Simulation summary

Q: What does PBEsol on HSE06 geometries give for a complex of Si substituting for Zr and Ca substituting for Zr in monoclinic zirconium oxide (charge -1, spin 1/2, about C1 symmetry, nucleus: Zr with 7 O at 2.07 to 2.26 Å, 2.26 Å from the atom with the most spin) (remark: this charge is never the stable one; the isotropic part lacks core polarization)?
A: The anisotropic component (A∥ − A_iso)/2 of the ⁹¹Zr hyperfine tensor is -0.24 MHz.

Task: estimate the DD-PBE0 on HSE06 geometries result for a complex of La substituting for Zr and F substituting for O in HZO (Pc, monoclinic) (polar orthorhombic phase, Hf and Zr in alternate (001) planes, charge -1, spin 1/2, on the O site with 1 Hf and 2 Zr at a mean 2.11 Å, about C1 symmetry, nucleus: Zr with 7 O at 2.07 to 2.22 Å, 3.3 Å from the atom with the most spin) (remark: hardly checked against measurements for such a metal; this charge is never the stable one; the orbital term is left out, and may be large; the isotropic part lacks core polarization).
Answer: anisotropic component (A∥ − A_iso)/2 of the ⁹¹Zr hyperfine tensor -3.39 MHz